Calculated properties

clean bixbyite In2O3(111) surface, surface In atom (bonded to 5 O, and to N of the adsorbate; 0.9 Å below the adsorbate-free surface's top heavy atom; one of 2 alike) beside intact adsorbed Hf(NEtMe)4, θ = 0.56 nm⁻²; PBEsol ΔSCF on r²SCAN+rVV10 geometries (remark: its lab check passed, but had no case like this; its calibration, in a metal, may not carry over); In 3d5/2 BE (vs. E_vac of the adsorbate-free surface, one-point calibration to experiment) 449.35 eV